## Sc3Au2Ga3 in Cmcm
r²SCAN results
average net Bader charge per Sc atom: 1.59 e
average net Bader charge per Au atom: -1.64 e
average net Bader charge per Ga atom: -0.49 e

## KEuHgBi in F-43m, 151Eu Mössbauer spectrum
r2SCAN+rVV10 results
isomeric shift of Eu referred to EuF$_3$: -10.3 mm/s
electric quadrupole interaction parameter eQV_zz for europium: 0.00 mm/s

## NaLi$_2$AuO$_2$ in Pnnm, No. 58
HSE results
theoretical minimum direct energy gap: 3.86 eV
theoretical band gap including spin-orbit coupling: 3.36 eV
theoretical lowest direct bandgap including spin-orbit interaction: 3.41 eV

## Rb5NpO5 in C2/m
HSE results
theoretical VBM–CBM gap: 0.09 eV

## ScZr$_2$Ru$_4$Al in R$\bar{3}$m, No. 166
r²SCAN results
elastic stiffness C11: 289 GPa
elastic stiffness C12: 123 GPa
elastic stiffness C13: 146 GPa
elastic stiffness C33: 273 GPa
elastic stiffness C44: 94.8 GPa
elastic stiffness C14: 18.2 GPa

## V$_2$IrSi$_2$ in P4/mbm, No. 127
r²SCAN results
elastic stiffness C11: 403 GPa
elastic stiffness C12: 142 GPa
elastic stiffness C13: 84.0 GPa
elastic stiffness C33: 272 GPa
elastic stiffness C44: 118 GPa
elastic stiffness C66: 137 GPa

## MnAg$_3$Au$_6$ in P$\bar{1}$, No. 2
r²SCAN results
theoretical band gap including spin-orbit coupling: 0.00 eV

## Ca$_4$Zn$_3$F$_{14}$ in P$\bar{6}$2m, No. 189
r²SCAN results
energy above the convex hull: 46 meV per atom
E$_{coh}$: 4.68 eV atom⁻¹
mass per unit volume: 4.14 g/cc

## Sr$_4$AgIn$_{12}$ in Im$\bar{3}$m, No. 229
r²SCAN results
electric field gradient V$_{zz}$ at Sr: 2.72 ×10²¹ V/m²
strontium electric field gradient (EFG) asymmetry parameter: 0.00
Sr NQCC (absolute value): 20.1 MHz
highest nuclear quadrupole resonance frequency of strontium: 3.34 MHz
electric field gradient V$_{zz}$ at Ag: 0.00 ×10²¹ V/m²

## Np$_2$PON in P3m1, No. 156
r²SCAN results
shear modulus of elasticity: 82.2 GPa
Young's modulus E: 206 GPa
Poisson's ratio: 0.25
mass per unit volume: 10.5 g/cc
hydrostatic bulk modulus: 138 GPa
Ranganathan–Ostoja-Starzewski anisotropy index: 0.05

## C$_6$H$_6$BClO$_2$ in P2$_1$/c, No. 14
r2SCAN+rVV10 results
splitting of the top two valence bands: 0.00 eV

## Rb2CeUTe4 in P2/m
r2SCAN+rVV10 results
minimum uranium–tellurium bond distance d$_{min}$: 3.19 Å
minimum cerium–tellurium bond distance d$_{min}$: 3.21 Å
minimum rubidium–tellurium bond distance d$_{min}$: 3.63 Å

## MoCo$_2$Ge$_3$ in Pmc2$_1$, No. 26
r²SCAN results
net magnetization: 0.00 μB/atom

## Ca$_6$MgAl in I4/mmm, No. 139
r²SCAN results
plasma frequency: 3.61 eV
root-mean-square Fermi velocity: 4.67 ×10⁵ m/s
resistivity–mean free path product (ρλ): 19.0 ×10⁻¹⁶ Ω m²
lowest plasma frequency ω$_p$: 3.26 eV
Drude plasma energy (maximum over directions): 4.22 eV
resistivity–mean free path product along the best axis: 14.9 ×10⁻¹⁶ Ω m²

## BaSrZrS$_4$ in I4mm, No. 107
r2SCAN+rVV10 shifted to the HSE06 gap results
n$_o$(589 nm): 2.84
refractive index at 589 nm for light polarized along c: 2.81

## MgCu$_2$Zn$_{10}$ in Fmmm, No. 69
r²SCAN results
unscreened Drude plasma frequency ħω_p: 6.54 eV
minimum unscreened ħω_p over polarizations: 5.77 eV
lowest volume plasmon energy E$_p$: 12.12 eV
−ε$_1$/ε$_2$ at 633 nm: 0.99
opaque-surface solar absorptance α$_{sol}$: 20 %
visible light transmittance of a 10 nm film: 15 %

## Pd3GeSe in Pmc21
r²SCAN results
reflection dip wavelength λ$_{dip}$: 520 nm
R at the reflectance dip: 49 %

## Zr$_3$CN$_2$ in C2/c, No. 15
r²SCAN results
volume: 12.4 A^3/atom

## AuIBr$_3$ in P1, No. 1
r2SCAN+rVV10 results
Fermi-level density of states g(E$_F$) in the presence of SOC: 0.12 per eV per atom

## FeNi$_2$Ir in P4/mmm, No. 123
r²SCAN results
CIE 1976 lightness: 85
color coordinate a*: -1
CIE b*: 2
CIELAB chroma C*: 2

## RaCrF$_4$ in I4/mcm, No. 140
r2SCAN+U results
energy above the convex hull: 68 meV per atom
mass per unit volume: 5.42 g/cc
formation energy E$_f$ calculated with spin–orbit coupling (SOC): -3.401 eV atom⁻¹

## Ca8Al2Sn in Immm
r²SCAN results
per-atom electron population of the occupied Al(3p) states: 3.8
occupied Al 3p band center relative to the Fermi level: -1.31 eV
per-atom electron population of the occupied Sn(5s) states: 1.7
occupied Sn 5s band center relative to the Fermi level: -7.44 eV
per-atom electron population of the occupied Sn(5p) states: 4.4
occupied Sn 5p band center relative to the Fermi level: -2.04 eV

## YbTaH$_7$ in P2$_1$/m, No. 11
r²SCAN results
plasma frequency: 0.53 eV
root-mean-square Fermi velocity: 0.90 ×10⁵ m/s
resistivity–mean free path product (ρλ): 278 ×10⁻¹⁶ Ω m²
lowest plasma frequency ω$_p$: 0.43 eV
Drude plasma energy (maximum over directions): 0.66 eV
resistivity–mean free path product along the best axis: 196 ×10⁻¹⁶ Ω m²

## C6H4N2O in P21/c
r2SCAN + SOC results
valence-band spin-splitting energy: 0.00 meV
valence-band spin-splitting coefficient α: 0.00 eV Å
conduction band spin-splitting energy: 0.00 meV
coefficient α of the linear-in-k spin splitting in the conduction band: 0.00 eV Å

## Sr$_2$LaY in P4mm, No. 99
r²SCAN results
magnetization: 0.039 T
P(E$_F$): -42 %

## YZr$_3$Al$_8$ in R3m, No. 160
r²SCAN results
remark: metallic, and in good metals electrons carry most of the heat
Pugh's ratio B/G: 1.18
P-wave velocity V$_P$: 7.31 km s⁻¹
shear-wave speed c$_s$: 4.61 km s⁻¹
mean sound velocity v$_m$: 5.07 km s⁻¹
T$_{Debye}$: 574 K
minimum lattice contribution to the thermal conductivity: 1.3 W/(m K)

## Zr$_2$Co$_5$GaB$_2$ in P4/mbm, No. 127
r²SCAN results
heat of formation: -0.46 eV atom⁻¹

## Sr$_3$Al$_2$N$_4$ in C2/c, No. 15
HSE results
theoretical minimum direct energy gap: 3.21 eV
theoretical band gap including spin-orbit coupling: 3.18 eV

## U$_3$Np$_2$P$_2$ in C2/m, No. 12, 237Np Mössbauer spectroscopy
r²SCAN results
isomeric shift of Np referred to NpAl$_2$: 7 mm/s

## NiSiF₆·6H₂O in #148
r2SCAN+U+rVV10 results
net magnetization: 0.08 μB/atom

## CsNaZnH$_4$ in P2$_1$/m, No. 11
HSE results
theoretical VBM–CBM gap: 5.02 eV

## Cs$_3$La$_3$PuO$_8$ in R$\bar{3}$m, No. 166
r²SCAN results
valence band effective density of states N$_v$ at room temperature: 2.5e+20 cm⁻³
separation of the two highest valence bands in the VBM spin channel: 0.01 eV
absolute VBM↑–VBM↓ separation: 1.74 eV